Simulation summary

[r2SCAN] B in Si(001) (strain +3%, Δμ_As = −0.12 eV): surface energy = 0.642 J/m², distance to a phase boundary = 0.73 eV, segregation energy = 0.0625 eV